Simulation summary

According to r2SCAN+rVV10, monoclinic Ag2SiS3 [Cc, no. 9] has a computed band gap of 2.0 eV.
According to HSE06, Mg3Te2S [Cc] has a computed band gap of 3.2 eV.
At the DD-r2SCANH with spin-orbit coupling level, orthorhombic Au2(SeO3)2(SeO4) [Cmc21, no. 36] shows a computed band gap of 3.6 eV.
According to r2SCAN, La2N2S [C2/c] has a computed band gap of 0.8 eV.